DFT results

[r²SCAN] (011)-oriented monoclinic FeGe4Ni3 surface [Pm, No. 6]: surface energy γ = 1.4 J/m²
[r²SCAN] (111)-oriented tetragonal Ir2O6W surface [P4_2/mnm, No. 136]: surface energy γ = 1.8 J/m²
[r²SCAN+rVV10] InSn2Sb [R3m], (01-18) surface: surface energy γ = 0.7 J/m²
[r²SCAN] Li2SiO3 [C2/m], (10-1) surface: surface energy γ = 0.8 J/m²
[r²SCAN] MgZn3Se4 [P-43m], (331) surface: surface energy γ = 0.6 J/m²
[r²SCAN] Ba8Ta9O27 [P4/mmm], (100) surface: surface energy γ = 1.1 J/m²
[r²SCAN+rVV10] (10-14)-oriented rhombohedral LiTe4Ti2 surface [R-3m, No. 166]: surface energy γ = 0.5 J/m²
[r²SCAN] Cu3Pt2GaIr6S16 [I-42m], (112) surface (remark: may be polar): surface energy γ = 1.0 J/m²
[r²SCAN] (001)-oriented orthorhombic CrPRu surface [Pnma, No. 62]: surface energy γ = 2.0 J/m²
[r²SCAN] (102)-oriented tetragonal AlCuHg2S4 surface [I-4, No. 82]: surface energy γ = 0.4 J/m²
[r²SCAN] (10-14)-oriented hexagonal C2Cr4GeIn surface [P6_3/mmc, No. 194]: surface energy γ = 1.6 J/m²
[r²SCAN] LuCo [I41/amd], (101) surface: surface energy γ = 1.6 J/m²